## reconstructed clean β-Ga₂O₃(010) surface after replacement of 5.1 O atoms per nm² with 2 Br each, 1.37 nm² surface cell
RPBE//r2SCAN+rVV10 results
remark: a rebuilt layer, which a real surface needn't reach
shift of the vacuum level from the unmodified surface (against the potential deep in the slab): 0.10 eV

## HCl-covered rutile TiO₂(110) (7.8 HCl/nm², initially bare), 1.15 nm² surface cell
r2SCAN+rVV10 results
remark: a rebuilt layer, which a real surface needn't reach; from a provisional projection; sensitive to the slab's thickness
mean ICOHP of the intact back bonds to O before the modification (surface Ti bonded to 1 Cl of the added atoms): -4.24 eV
mean ICOHP of the intact back bonds to O after the modification (surface Ti bonded to 1 Cl of the added atoms): -4.21 eV

## bare C54-TiSi2(001), inhibitor layer of pyridine (bound by pyridine → C5H4N* + H*), 1.57 nm² cell
rev-vdW-DF2//r2SCAN+rVV10 results
remark: r2SCAN+rVV10 missed its lab check on layers' densities and losses; the slab has a lower form
saturation coverage (until sites run out or further molecules gain over 1.0 eV less than the first): 3.8 molecules per nm²

## clean (110) surface of RuAl, Cl atom (bonded to Al and 2 Ru of the surface; one of 2 alike) of reacted PCl3 (split into P (on Al and Ru) and 3 × Cl (on Al and Ru)), θ = 1.00 nm⁻²
r2SCAN on r2SCAN+rVV10 geometries results
remark: other products may be lower
Bader charge of Cl (ground state): -0.63 e
Bader charge of Cl (with the core hole, counting its charge): -0.11 e
adsorbate's gain of Bader electrons with the core hole (which overstates the charge transfer): 0.58
range of the initial-state Cl 2p3/2 shifts over the like atoms (highest less lowest): 0.15 eV

## stepped Si(001)-2x1:H surface, SB steps, no rebonding at the edge, reaction SiHCl3(g) + H* → SiHCl2* + HCl(g) (exchange with a surface group; the two bonds swap partners) at a surface Si atom at a step's edge, 4.73 nm² surface cell
r2SCAN+rVV10 results
Si-Si distance at the transition state (a bond that the reaction forms): 2.61 Å
Cl-H distance at the transition state (a bond that the reaction forms): 1.79 Å
Si-Cl distance at the transition state (a bond that the reaction breaks): 2.78 Å
Si-H distance at the transition state (a bond that the reaction breaks): 1.78 Å
lower bound on the transition state's imaginary frequency: 674 cm-1

## amorphous In-Zn mixed oxide with a molar In-to-Zn ratio of 1:3, Zn atom (neighbours O at 1.94, 1.97, 1.98 and 2.11 Å; nearest metal Zn at 2.80 Å; 2.64 Å from the defect) at an O vacancy (charge +2; the missing O was bonded to 2 In and 2 Zn; nearest metals In at 2.1 Å, Zn at 2.6 Å, Zn at 2.6 Å, In at 2.7 Å and Zn at 3.2 Å)
LAK on r2SCAN geometries results
remark: such values missed their lab check; a learned potential made the glass; includes a lasting rearrangement of the glass; the sign means little, as η is near 1
quadrupole coupling C_Q of ⁶⁷Zn: -14.8 MHz
field-gradient asymmetry η: 0.97

## reaction Mo(N(CH3)2)2(NH2)* → Mo(N(CH3)2)2(NH)* + H* on Mo/N-terminated β-Mo2N(001)
RPBE//rev-vdW-DF2 results
remark: this method puts whole depositions too far uphill
reaction energy (each species adsorbed separately): 0.41 eV

## amorphous HfO₂ with 6.7 OH per 100 Å² of surface, reaction O-H* + MoO2Cl2 → O-MoO2Cl* + HCl at a full inhibitor layer of acetylacetone (enol) (bound by Hacac + OH* → C5H7O2* + H2O; 3.3 per nm²), 1.19 nm² supercell
HSE06-D3(BJ)//r2SCAN+rVV10 results
remark: not checked against measurements; one patch of a glass that a learned potential made
reaction energy (from the separated reactants to the adsorbed products): -0.25 eV
reaction energy (from the separated reactants to the separated products): 0.14 eV